According to PBEsol on HSE06 geometries, Si at the N position in wurtzite aluminium nitride [P63mc] (spin-3/2 defect with charge +2 in a roughly C_3v configuration) has a total aluminum spin population of 0.66 electrons, a total nitrogen spin population of 1.00 electrons and a total silicon spin population of 1.34 electrons.
At the DFT (LDA) level, P21/c-HfO2 (in-plane cell vectors of the polar phase's (001) plane scaled by -1% biaxial strain, own orientation of lowest energy) (remark: not checked against measurements) shows a direction-averaged clamped-strain static permittivity of 17.0, a static relative permittivity perpendicular to the film plane, strain held fixed, long axis along the normal and twofold axis lying in the plane of 14.3, a tr(ε∞)/3 of 5.01, a smallest principal static relative permittivity, strain-clamped of 14.0, an intermediate principal component of the static permittivity tensor (clamped) of 17.9 and a largest principal static dielectric constant at fixed strain of 19.1.